unfunctionalized RuAl(110), ordered monolayer of the phosphonic acid C11H25O4P (R-PO(OH)2 → RPO3H* + ½ H2, R = 11-hydroxyundecyl), 3.19 molecules per square nanometre, with 2 in the computational cell | optB88-vdW on rev-vdW-DF2 geometries (remark: this kind of calculation missed its lab check; r2SCAN+rVV10's magnetism here may be an artefact; such changes were mostly too negative; noisy by about 0.05 eV) | ΔWF upon coating: -0.65 eV
isolated Ir adatom on Pd(111) at an A step (square microfacet) | PBEsol (remark: the same calculation in r2SCAN+rVV10 missed its lab check on metal adatoms; the adatom is metastable, as it's lower once it enters or rearranges the surface; functionals disagree on its spin) | E_ads at the step foot (vs. free atom, negative = bound): -6.494 eV
SiCl4* → SiCl3* + Cl* on F-precovered, Si-terminated TaSi2(10-12) (15.7 F/nm²), 1.53 nm² of surface per periodic cell | harmonic transition-state theory on optB88-vdW//rev-vdW-DF2 (remark: the same calculation in rev-vdW-DF2 missed its lab check on clean surfaces' barriers; the layer has a lower arrangement that the search missed; the barrier may be far too high, as the path may not begin at the reactant's lowest pose; the surface itself rearranges; counts from the reactant's rearranged layer; the top may be too high, as its layer is in a higher form than the reactant's; the search may have missed a lower arrangement of the layer; may include a further rebuilding of the surface; may be too fast, as any rise to the separated fragments isn't counted) | log10 of the reactive sticking probability at 300 °C, assuming no blocking by the layer: -17.8
alpha-cristobalite SiO2 (101) surface carrying 4.9 × 10¹⁴ single silanols/cm², band of the C-O stretch of CO bonded to Ru (the higher in wavenumber of 2 such; one mode per cell) at the reacting site after the step O-H* + RuCpEt(CO)2 → O-Ru(C5H5)(CO)2* + C2H6, cell covering 1.6 square nanometres | PBEsol (remark: the product may have lower forms) | mean length of the bonds involved in the stretch: 1.155 Å